Simulation summary

[DFT-PBEsol] Y6NiSb2 [P-62m, #189], neutral interstitial Y, supercell of 27 atoms: DOS within ~0.4 eV of EF = 1.043 states/eV per atom, maximum atom-resolved spin moment = 0.000 μB
[DFT (LDA)] HfSHBr, ultrathin sheet: theoretical widest gap in the density of states around EF = 2.275 eV, theoretical energy separation between the highest filled and lowest empty states = 2.275 eV
[DFT-HSE06] Mg2CdHgSe4 [P3m1], (11-20) surface, 6.4 Å film: average nearest-neighbour interatomic distance = 2.553 Å, film thickness measured between the outermost atomic centers = 4.707 Å, shortest nearest-neighbor distance = 2.487 Å
[r2SCAN+SOC] CaMg2Au2 [P4/mmm, #123], neutral Ca vacancy defect, 30-atom host supercell, chemical potentials taken from the elemental phases (remark: doubtful: it includes the strain energy of another functional's geometry): E_form = 3.2 eV
[DFT-PBEsol] LiSrBi [P4/nmm, #129]: cell length a = 4.786 Å, c-axis length = 7.461 Å, volumetric mass density = 5.898 g/cm^3, average nearest-neighbour interatomic distance = 3.071 Å, shortest nearest-neighbor distance = 2.918 Å
[MS2] Mn3FeAu8Zn4 [Pm-3m, #221] (remark: doubtful: it includes the strain energy of another functional's geometry): energy relative to the composition-weighted average of MnAu2Zn and FeAu2Zn in their Fm-3m forms = -0.174 meV atom⁻¹
[RS-DDH] CdInPS [R3m, #160]: theoretical widest gap in the density of states around EF = 1.450 eV, theoretical energy separation between the highest filled and lowest empty states = 1.450 eV
[MS0] Ca2SiS4 [Fddd], Ag substituting for Ca, 1 in 8: net spin magnetic moment per cell = 0.999 μB, maximum atom-resolved spin moment = 0.252 μB
[optPBE-vdW] Ga4PAsSb2 [Amm2], neutral P interstitial, 32-atom cell (remark: doubtful: the moment doesn't fit the electron count, so bands are partly filled on this k-mesh): net spin magnetic moment per cell = 0.683 μB, maximum atom-resolved spin moment = 0.136 μB
[DFT-HSE06] MoNi8 [I4/mmm, #139], (100) face, 7.4 Å thick (remark: doubtful: it includes the strain energy of another functional's geometry): surface energy σ = 1.1 J m-2
[DFT-PBEsol] CoSn4 [Ccce, #68], (010) face, 23.0 Å thick (remark: doubtful): DOS within ~0.2 eV of EF = 0.390 states/eV per atom
[r2SCAN+D3(BJ)-ATM] Ti3TaNb [C2/m, #12] (remark: doubtful: it includes the strain energy of another functional's geometry): enthalpy of formation = 0.1 eV/atom
[vdW-DF2] ScAuSnS2Se [Cmcm, #63], (010) face, 21.0 Å thick: electron affinity = 4.3 eV
[DFT-HSE06] Sc3FeSi3 [C2/m, #12], Ni replacing Fe, site fraction 1/6: DOS within ~0.4 eV of EF = 0.400 states/eV per atom
[MS1] anatase (titanium(IV) oxide), Sr replacing Ti, site fraction 1/10 (remark: doubtful: the cell's symmetry or starting geometry may have kept it from a lower structure): theoretical widest gap in the density of states around EF = 2.602 eV, theoretical energy separation between the highest filled and lowest empty states = 2.602 eV; vs measured: undoped TiO2 (anatase, I41/amd): band gap 3.23 eV
[DFT-r2SCAN] TaNbMoMn [P4mm, #99], (110) face, 13.2 Å thick (remark: doubtful: the cells may be in different spin or electronic states, so their differences needn't come from the stated change): DOS within ~0.2 eV of EF = 0.794 states/eV per atom